Calculated properties

1. cubic Nb$_3$Ga$_2$C(001) [No. 213], 5.3 Å slab: DFT-PBEsol work function 3.8 eV
2. tetragonal PdAgSn$_4$(101) [No. 123], 3.8 Å slab: r2SCAN+SOC work function 4.4 eV
3. cubic LiZrRhPb(110) [No. 216], 11.5 Å slab: r2SCAN+SOC work function 3.1 eV
4. Ca5Zn4Ge [P4/mmm], (110) surface, 5.1 Å film: r2SCAN+SOC work function 2.7 eV
5. Ti3TaNb, (110) film, about 10 Å thick (on the ordered crystal's own axes), with Hf for the outermost Nb: optB86b-vdW work function 3.7 eV
6. hexagonal Ta$_3$AsP$_2$(11$\bar{2}$0) [No. 187], 5.0 Å slab: DFT-HSE06 work function 4.4 eV
7. tetragonal LaNiRhSn$_2$(100) [No. 129], 8.8 Å slab: DFT-PBEsol work function 4.1 eV
8. rhombohedral SrAg$_2$Zn(11$\bar{2}$0) [No. 166], 6.8 Å slab: DFT-r2SCAN work function 3.5 eV